First-principles data

In2Al2N3As (Pm) was studied in GGA-PBE, where its calculated energy gap between occupied and unoccupied states equals 0.000 eV.
Within r²SCAN, CuAl5 (P-3m1) is found to have an electronic DOS in a window of about ±0.4 eV centered on the Fermi energy of 0.347 states/eV per atom.
Within PBE+D3, the neutral tellurium vacancy (next to 1 Bi and 2 Sb) in monoclinic BiSb3Te6 (Cm) (30-atom simulation cell) (remark: doubtful: the average over energy may be far from the value at the Fermi level itself, and can even change the other way) is found to have an electronic DOS in a window of about ±0.4 eV centered on the Fermi energy of 0.186 states/eV per atom.
A niobium-on-hafnium substitution (15-fold site) in hexagonal Ga3Hf5 (P6_3/mcm) (5% Nb-doped) was studied in LDA, where its electronic DOS in a window of about ±0.4 eV centered on the Fermi energy equals 0.720 states/eV per atom.
Within LDA, the neutral germanium self-interstitial in monoclinic Ge10SiSn (Pm) (24 atoms per supercell, pure elements as reference) is found to have a ΔEf of 2.65 eV.
A phosphorus-on-germanium substitution in orthorhombic GeSi (Pmna) (doped with 6.25% phosphorus and biaxially strained by -3% in the (001) plane) was studied in GGA-PBEsol, where its lattice parameter a equals 3.813 angstrom, its lattice parameter b equals 7.626 angstrom, its c lattice constant equals 5.673 angstrom, its ⟨d⟩ from the doped site to its 4 NNs equals 2.364 angstrom and its relative change in volume per atom equals -0.144 %.
In2GaPAs2 (P3m1) was studied in GGA-PBE, where its formation energy per atom equals -0.23 eV per atom.
The neutral lithium vacancy in chalcopyrite lithium indium telluride (I-42d) (32-atom simulation cell) was studied in r²SCAN, where its calculated maximum gap around the Fermi energy equals 1.816 eV and its calculated energy gap between occupied and unoccupied states equals 0.000 eV. In the lab, undoped LiInTe2 (chalcopyrite, I-42d) shows a band gap of 1.46 eV.
Within GGA-PBEsol, Cu3TaTe2Se2 (Cmm2) is found to have a density ρ of 6.898 g cm⁻³, an avg. NN distance rNN of 2.470 angstrom, a lattice parameter a of 8.022 angstrom, a lattice parameter b of 8.240 angstrom, a c lattice constant of 5.716 angstrom and a mean Te–neighbor distance (4 nearest neighbors) of 2.595 angstrom.
Within GGA-PBE, a neutral Re vacancy in Na2Re2AsP (P4mm) (under +3% of biaxial strain in the (001) plane, 24-atom cell, from the pure elements) is found to have a ΔEf of -0.28 eV.
Within GGA-PBE, a titanium-on-aluminum substitution in orthorhombic AlAsGaSb (Pmm2) (12.5% Ti-doped, -3% (001) epitaxial strain ({001} in tetragonal indexing)) is found to have a total magnetic moment per cell of 0.966 μ_B and a largest on-site spin moment of 0.613 μ_B.
HfTiGe2Si2 (F222) was studied in PET-OMat-S (machine-learned potential), where its formation energy per atom equals -0.43 eV per atom.
Within PBE+D3(BJ), P substituting for Se in 1T-TaSe2 (P-3m1) (under -3% of biaxial strain in the (0001) plane, 12.5% P) is found to have an electronic DOS in a window of about ±0.4 eV centered on the Fermi energy of 0.441 states/eV per atom.
The neutral indium vacancy in monoclinic Ga3In2Sb5 (C2) (30 atoms per supercell, pure elements as reference) was studied in PW91 (remark: doubtful: it includes the strain energy of another functional's geometry), where its ΔEf equals 1.95 eV.
Within optB88-vdW, orthorhombic AlBiInSb (Pmm2) (remark: doubtful: the cell and its end members may not have kept one structure) is found to have a ΔE_mix vs. P4mm In2SbBi and P4mm Al2SbBi of 48.66 meV per atom.
A (11-20)-oriented surface of rhombohedral Cd2ClP (R3m) (film 4.3 angstroms in thickness) was studied in r²SCAN, where its avg. NN distance rNN equals 2.466 angstrom, its film thickness measured between the outermost atomic centers equals 3.103 angstrom and its minimum atomic pair distance r_min equals 2.427 angstrom.
A film with its surfaces parallel to the (10-10) planes of hafnium (~11 Å thick, outermost Hf replaced by Ta) was studied in GGA-PBEsol, where its work function equals 4.78 eV.
Neutral interstitial oxygen in β-silicon nitride (28-atom supercell, Si-rich conditions) was studied in r²SCAN (remark: doubtful: it includes the strain energy of another functional's geometry), where its ΔEf equals 1.68 eV.
Within GGA-PBEsol, a (0 0 1)-oriented surface of cubic OSSn (P2_13) (film 5.7 angstroms in thickness) is found to have an avg. NN distance rNN of 2.166 angstrom, a film thickness measured between the outermost atomic centers of 4.895 angstrom and a minimum atomic pair distance r_min of 2.054 angstrom.
Within GGA-PBE, a (1 1 0)-oriented surface of CsCl-type ruthenium aluminide (film 8.4 angstroms in thickness) is found to have a specific surface energy of 2.24 J/m².
orthorhombic Ga2SeTe3Tl2 (Fmm2) was studied in GGA-PBEsol, where its formation energy per atom equals -0.37 eV per atom.
Within GGA-PBEsol, the (100) surface of monoclinic Y2O3 (C2/m) (4.5 Å film) is found to have a VBM depth below vacuum of 5.09 eV.
A sheet of In2SeS (Pm) (2 layers) was studied in r2SCAN+rVV10, where its calculated energy gap equals 1.66 eV.
A neutral silver-on-copper antisite (next to 2 Ag, 7 Al and 3 Cu) in monoclinic AgAl5Cu4 (Cm) (30 atoms per supercell, pure elements as reference) was studied in PET-OMAD-S (machine-learned potential), where its ΔEf equals 0.47 eV.